When hcp Cd (space group No. 194) is calculated with DFT (PBEsol), the in-plane ρλ product is 12.48 10⁻¹⁶ Ω m² and the out-of-plane (c-axis) ρλ product is 10.56 10⁻¹⁶ Ω m².
When CNNbZr (space group No. 160) is calculated with DFT (PBE), the in-plane ρλ product is 8.281 10⁻¹⁶ Ω m² and the out-of-plane (c-axis) ρλ product is 13.54 10⁻¹⁶ Ω m².